Q: What does r2SCAN give for AlInHg2Cl4 (Cm, no. 8)?
A: The volume is 32 Å³ per atom.

Task: estimate the vdW-DF-cx result for LuLaRb2Te4 (P2/m, no. 10).
Answer: hole mass (harmonic mean over directions) 0.371 m_e

Q: What does PBEsol give for GaFeVC (P-3m1, no. 164)?
A: The shear modulus (Hill average) is 105.1 GPa, the Young's modulus (Hill average) is 267.7 GPa, the elastic constant C11 is 321.4 GPa, the elastic constant C12 is 123.1 GPa, the elastic constant C13 is 140.6 GPa and the elastic constant C33 is 322.4 GPa.

Q: What does PBEsol give for ilmenite-type zinc metagermanate (shear strain of +1.5% between the [0001] and [1-100] directions)?
A: The energy relative to the unstrained cell is 0.207 meV/atom and the shear stress is 0.446 GPa.

Task: estimate the HSE06 result for BeAs2 (C2/c) (+1.6% biaxial strain in the (001) plane).
Answer: computed band gap 1.0 eV

Q: What does HISS give for CoRh7 (Fm-3m, no. 225) (remark: not the ground state)?
A: The computed band gap is 0.0 eV.

Q: What does r2SCAN give for Ga2In2AsSb3 (R-3m, no. 166) (uniaxial strain ε = -0.75% along [0001])?
A: The energy relative to the unstrained cell is 0.166 meV/atom and the uniaxial stress, positive in tension is -0.326 GPa.

Task: estimate the r2SCAN result for MgAu4Ca5 (P4/mmm, no. 123).
Answer: volume 25 Å³ per atom

Q: What does PBEsol give for Pb2STe (C2/m)?
A: The bulk modulus is 50 GPa.

Task: estimate the PBEsol result for PbCuLa3S7 (P63, no. 173).
Answer: hole mass (harmonic mean over directions) 1.075 m_e

Task: estimate the PBEsol result for Al4NiCoAg2 (P4mm, no. 99) (remark: without LO-TO splitting).
Answer: highest zone-center phonon 376 cm⁻¹

Task: estimate the HSE06 result for Nb2Ni (Cmmm) (Cmmm order) (remark: doubtful: it includes the strain energy of another functional's geometry).
Answer: formation energy 0.0 eV per atom

Q: What does PET-OMat-S (machine-learned potential) give for TiKTe2 (R3m, no. 160) (lattice fixed to that of KZrTe2)?
A: The bulk modulus is 25 GPa.

Task: estimate the MS0 result for Li6PO5I (F-43m, no. 216) ((001)-plane biaxial strain: +2%).
Answer: energy relative to the unstrained cell 2.302 meV/atom and mean in-plane stress, positive in tension 2.484 GPa

Q: What does PBEsol+DMFT give for Cu2Ag2Co (I4/mmm, no. 139) ((001)-plane biaxial strain: -1%)?
A: The largest lasting moment of a d shell in the paramagnet is 1.372 μB, the largest instantaneous moment of a d shell is 1.740 μB and the mass enhancement of the quasiparticles is 5.028.

Q: What does rSCAN give for ZnMgTe2O8 (P2, no. 3)?
A: The computed smallest direct gap is 2.220 eV.